Simulation summary

an extra Zr atom in amorphous Ta50Si20N30, relaxed from the largest voids, mean over sites
functional: DFT (r2SCAN)
remark: a learned potential made the glass
Bader effective charge of Zr at its stable site, positive for electron loss: 1.62 e
V_Bader(Zr) at the energy minimum: 12.8 Å3
local magnetic moment of Zr in the relaxed position: 0 μ_B
shortest interatomic distance from Zr after relaxation: 2.15 Å

bare W(110), Zr atom (bonded to 4 Cl, and to 4 W of the surface) of intact adsorbed ZrCl4, coverage 0.88 per nm²
functional: r2SCAN on r2SCAN+rVV10 geometries
remark: partly dissociated, with a bond stretched by over 18%
Q_Bader of Zr (ground state): 1.63 e
Bader charge on core-ionised Zr, counting the hole's positive charge: 1.20 e
increase in the adsorbate's Bader electron population with the core hole (an overestimate of the charge transfer): 1.31